With r2SCAN on HSE06 geometries, we obtain for N on O's site next to a vacancy of O in HfO2 in Pca21 (charge 0, spin 1/2, on the O site with 3 Hf at a mean 2.10 Å and the O site with 4 Hf at a mean 2.18 Å, about C1 symmetry, nucleus: Hf with 5 O at 2.08 to 2.19 Å and 1 N at 2.12 Å, 3.92 Å from the atom with the most spin) (remark: hardly checked against measurements for such a metal; the electron may be partly the host's own; the orbital term is left out, and may be large; the isotropic part lacks core polarization) an isotropic ¹⁷⁷Hf hyperfine coupling a of 60.8 MHz and an axial ¹⁷⁷Hf hyperfine coupling b (A∥ = a + 2b) of 6.50 MHz.